Simulation summary

Calculations on Ti3Sc2Ge4(001) surface (Pnma, No. 62) with r2SCAN meta-GGA yield a surface energy γ of 1.7 J/m2.